Task: estimate the optB88-vdW//rev-vdW-DF2 result for the reaction Ru(PhEt)* → Ru(cyclo[C(CHCH3)CHCHCHCHCH])* + H* on Ru(10-11) (PhEt: ethylbenzene) (remark: the same calculation in rev-vdW-DF2 missed its lab check).
Answer: activation barrier from the adsorbed reactant 0.64 eV

Task: estimate the rev-vdW-DF2 result for the reaction Rh(C2H4)2(Cp)* → Rh(cyclo[CCHCHCHCH])(C2H4)2* + H* on Rh(111) precovered with 1.3 (Cp) per nm² (cell cross-section 1.57 nm^2) (remark: this method missed its lab check on clean surfaces' barriers).
Answer: activation barrier from the adsorbed reactant 0.49 eV and energy of the transition state less that on the clean surface, both relative to the gas 0.22 eV

Task: estimate the r2SCAN+rVV10//rev-vdW-DF2 result for *SiH2Cl → *SiHCl + *H over Cu(111) (remark: the same calculation in rev-vdW-DF2 missed its lab check).
Answer: activation barrier from the adsorbed reactant 0.33 eV

Task: estimate the optB88-vdW//rev-vdW-DF2 result for the cleavage of the N,N'-dimethylacetamidinate ligand from AlH(Me-amd) adsorbed on Ir(111) (both fragments remaining adsorbed) (Me-amd: N,N'-dimethylacetamidinate) (remark: the same calculation in rev-vdW-DF2 missed its lab check; a bond is so stretched that an adsorbate may be little more than its pieces).
Answer: activation barrier from the adsorbed reactant 0.72 eV

Task: estimate the r2SCAN+rVV10//rev-vdW-DF2 result for the reaction MoBr2* → MoBr* + Br* on Mo(111) (remark: the same calculation in rev-vdW-DF2 missed its lab check; the saddle is mainly another motion than the bond's breaking).
Answer: activation barrier from the adsorbed reactant 0.18 eV

Q: What does r2SCAN+rVV10//rev-vdW-DF2 give for H atom transfer from adsorbed SiHBr2 to the Si-terminated (112) surface of tetragonal MoSi2, leaving SiBr2* (remark: the same calculation in rev-vdW-DF2 missed its lab check)?
A: The activation barrier from the adsorbed reactant is 0.68 eV.

Task: estimate the RPBE//rev-vdW-DF2 result for cleavage of bromine from surface-bound SiBrCl3, with SiCl3 and Br both staying adsorbed, on Mo3Si(110) terminated by silicon (remark: an adsorbed state has a lower form, perhaps behind a barrier; DFT didn't follow the whole path; the reactant is unbound in this method, so this means little).
Answer: activation barrier from the adsorbed reactant 0.44 eV

Task: estimate the RPBE//rev-vdW-DF2 result for *CH3NH → *CH2NH + *H over Co(0001).
Answer: activation barrier from the adsorbed reactant 0.84 eV